Calculated properties

Within RPBE ΔSCF on r2SCAN+rVV10 geometries, a surface Ti atom (bonded to 3 O and 3 N; 1.1 Å below the surface's top heavy atom; one of 12 alike) of (111) surface of TiN with a full oxygen overlayer where the next nitrogen layer would lie and hydrogen on every third oxygen atom (remark: its lab check passed, but had no case like this; an idealized termination) is found to have a Ti 2p3/2 binding energy shift relative to the substrate peak of 0.28 eV.